CuNbTe2 [P21/m] by r2SCAN+rVV10 -> compression modulus 76 GPa
ThTl₃ [Pm3̄m] by r2SCAN meta-GGA -> compression modulus 66 GPa
BaLaPd₂As₂ [P3̄m1] by r2SCAN meta-GGA -> compression modulus 79 GPa
hafnium oxysulfide (HfOS) [P2₁3] by r2SCAN meta-GGA -> compression modulus 151 GPa
rock-salt tin arsenide [Fm3̄m] by r2SCAN meta-GGA -> compression modulus 72 GPa
Sc₃AsTe₂ [C2/m] by DFT (PBEsol) -> compression modulus 75 GPa
Sr3Ga3Al [C2/m] by r2SCAN+rVV10 -> compression modulus 39 GPa
LaScZn4 [P6/mmm] by r2SCAN meta-GGA -> compression modulus 74 GPa
Sr₅Nb₄O₁₅ [P3̄m1] by r2SCAN meta-GGA -> compression modulus 132 GPa
Ba₃Ge₂N₂ [P2₁/m] by r2SCAN meta-GGA -> compression modulus 45 GPa
Sm₂PbTe [I4₁/amd] by r2SCAN+rVV10 -> compression modulus 60 GPa
pyrochlore gadolinium hafnate by r2SCAN meta-GGA -> compression modulus 182 GPa